We ran PBEsol+D3(BJ) on SrMg (Pm-3m) and found that its density of states within about 0.2 eV of the Fermi level is 0.836 states/eV per atom and its mean Fermi velocity is 4.715 10⁵ m/s.

We ran rigid-ion Morse (force field) on Ba2TiSnO6 (Fm-3m) (-0.8% equibiaxial strain in (001)) and found that its energy relative to the unstrained cell is 1.331 meV/atom and its mean in-plane stress, positive in tension is -2.025 GPa.

We ran DFT (PBE) on Ni3Zn3Sn2 (Pmm2) (uniaxially strained by +1% along [001]) and found that its lattice constant a is 4.304 Å, its lattice constant b is 5.701 Å, its lattice constant c is 4.948 Å, its density is 8.336 g/cm³, its mean distance to the nearest neighbour is 2.563 Å and its shortest distance from Ni to its first shell of neighbours is 2.487 Å.

We ran DFT (PBEsol) on H2CdGeO4 (Pm) (-1% biaxial strain in the (001) plane) and found that its lattice constant a is 4.531 Å, its lattice constant b is 3.003 Å, its lattice constant c is 5.186 Å, its density is 5.912 g/cm³, its mean distance to the nearest neighbour is 1.396 Å and its longest distance from Cd to its first shell of neighbours is 2.771 Å.

When TaGe (F-43m) is calculated with revPBE, the density of states within about 0.2 eV of the Fermi level is 0.835 states/eV per atom and the mean Fermi velocity is 3.718 10⁵ m/s.

When AlIn2N3 (P-3m1) is calculated with DFT (PBE), the elastic constant C33 is 395.4 GPa, the elastic constant C44 is 100.8 GPa, the Poisson's ratio (Hill average) is 0.260, the longitudinal speed of sound in a polycrystal is 6.710 km/s, the transverse speed of sound in a polycrystal is 3.820 km/s and the elastic Debye temperature is 560.2 K.

We ran PBE+D3 on Li5SbO (F-43m) (on the lattice of Li5BiO) and found that its computed smallest direct gap is 0.699 eV.

When a two-dimensional (2D) nanosheet of Mo2SSe3 is calculated with r2SCAN meta-GGA (remark: doubtful), the electron affinity is 3.76 eV.

When CdZn4Te5 (I-4m2) (under 6 GPa pressure) is calculated with DFT (PBEsol), the volume is 26.4 Å³/atom.

We ran DFT (PBE) on Zr2CN (P4/mmm) (+2.4% equibiaxial strain in (001)) and found that its density of states within about 0.2 eV of the Fermi level is 0.263 states/eV per atom, its mean Fermi velocity is 7.762 10⁵ m/s, its energy relative to the unstrained cell is 22.53 meV/atom and its mean in-plane stress, positive in tension is 11.47 GPa.

We ran PET-OMAD-S (machine-learned potential) on Ge9Si (I-4m2) (shear strain of +0.75% between the [100] and [001] directions) (remark: without LO-TO splitting) and found that its highest zone-center phonon is 380 cm-1.

We ran PBE+D3(BJ) on TaVO5 (P21/m) (biaxially strained by +3.6% in the (001) plane, cell otherwise fixed) and found that its energy relative to the unstrained cell is 23.84 meV/atom and its mean in-plane stress, positive in tension is 8.088 GPa.

We ran WC on a two-dimensional (2D) nanosheet of NiBrI (same cell size and shape as NiClI) (remark: doubtful) and found that its electron affinity is 4.65 eV.

We ran r2SCAN meta-GGA on Tl2Mn3BiO8 (R-3m) and found that its largest spin moment on one atom is 4.210 μB.

We ran DFT (PBE) on LaPb2TaO6 (C2/m) (-3% equibiaxial strain in (001)) and found that its computed band gap is 1.88 eV.

In experiments on YAlO3 (perovskite, Pnma) at ambient pressure, the density is 5.35 g/cm³ (from unit-cell volume). We ran DFT (PBEsol) on yttrium monoaluminate (YAlO3) (R-3c) (under 2.5 GPa pressure) and found that its lattice constant a is 5.237 Å, its lattice constant c is 12.54 Å, its density is 5.483 g/cm³ and its mean distance to the nearest neighbour is 1.948 Å.

We ran rSCAN on WMoSe3Te (P3m1) (remark: doubtful: it includes the strain energy of another functional's geometry) and found that its formation energy is -0.53 eV/atom.

When SrNi2Ge2 (I4/mmm) (under 9 GPa pressure) is calculated with SevenNet-0 (machine-learned potential), the volume is 16.4 Å³/atom.

We ran PBE+D3(BJ) on BiSbSeTe2 (R3m) (uniaxially strained by +1.2% along [0001]) and found that its energy relative to the unstrained cell is 0.379 meV/atom and its uniaxial stress, positive in tension is 0.409 GPa.

We ran HSE06 hybrid DFT on NaCuH2Se2 (Pccm) and found that its computed smallest direct gap is 2.449 eV.

As measured, unstrained Nb5Si3 (I4/mcm) has a band gap of 0 eV (metallic, no gap). When pentaniobium trisilicide (Nb5Si3) (I4/mcm) (+3% equibiaxial strain in (001)) is calculated with DFT (PBE), the computed band gap is 0.00 eV.

When Hf3V2Se10 (P-3m1) is calculated with PBE+D3(BJ), the formation energy is -1.03 eV/atom.

When Pb2BiTaO6 (Pmm2) is calculated with LAK, the electron effective mass is 0.55 m_e.

We ran rigid-ion Morse (force field) on ZrTi3O8 (P2) and found that its volume is 10.9 Å³/atom.